formula	functional	remark	enthalpy change of the reaction at 298 K [eV]
MoF5(g) + 5 SiH(CH3)3(g) → Mo(s) + 5 SiF(CH3)3(g) + (5/2) H2(g)	ωB97M(2) with measured sublimation enthalpies	the same calculation in ωB97M-V missed its lab check	-7.63
reaction Ru(C2H5)Cp(CO)2(g) + 2 HCHO(g) → Ru(s) + 7/2 C2H2(g) + 4 CO(g) + 7/2 H2(g)	ωB97M-V with measured sublimation enthalpies	this method missed its lab check	8.19